DFT results

DFT-r2SCAN gives monoclinic CuCdInS3 (Cm) a mean distance between the indium site and the 4 closest atoms of 2.492 Å.
DFT-r2SCAN gives monoclinic GaIn4As5 (Cm) a mean distance between the indium site and the 4 closest atoms of 2.638 Å.
DFT-r2SCAN predicts that monoclinic YCuIn (C2/m) has a mean distance between the indium site and the 4 closest atoms of 2.772 Å.
DFT-r2SCAN gives monoclinic Ga2InAsS3 (Cm) a mean distance between the indium site and the 4 closest atoms of 2.517 Å.
DFT-r2SCAN predicts that monoclinic Li2In2Se3Te (C2) has a mean distance between the indium site and the 4 closest atoms of 2.652 Å.
DFT-r2SCAN predicts that CsInSe2 (C2/c) has a mean distance between the indium site and the 4 closest atoms of 2.608 Å.
r2SCAN+D3(BJ) gives monoclinic In2S3 (C2/m) a mean distance between the indium site and the 4 closest atoms of 2.471 Å.
DFT-r2SCAN predicts that monoclinic In2SSe2 (Cm) has a mean distance between the indium site and the 4 closest atoms of 2.567 Å.
DFT-HSE06 predicts that monoclinic HgIn2Se2Te2 (C2) has a mean distance between the indium site and the 4 closest atoms of 2.709 Å.
DFT-r2SCAN gives SnPbInI7 (Cm) a mean distance between the indium site and the 4 closest atoms of 2.916 Å.
DFT-HSE06 predicts that monoclinic AlIn3S2Se4 (Cm) (fixed AlGa3S2Se4 cell) has a mean distance between the indium site and the 4 closest atoms of 2.535 Å.
DFT-HSE06 gives monoclinic InSbV2O8 (P2) a mean distance between the indium site and the 4 closest atoms of 2.043 Å.
r2SCAN+D3(BJ) gives monoclinic In4SeS3 (Cm) a mean distance between the indium site and the 4 closest atoms of 2.612 Å.
DFT-r2SCAN predicts that CaMg2In2N4 (Cm) has a mean distance between the indium site and the 4 closest atoms of 2.190 Å.
DFT-r2SCAN gives monoclinic Na6In2As3P (Cm) a mean distance between the indium site and the 4 closest atoms of 2.690 Å.
DFT-r2SCAN predicts that monoclinic In3P2Sb (Cm) has a mean distance between the indium site and the 4 closest atoms of 2.655 Å.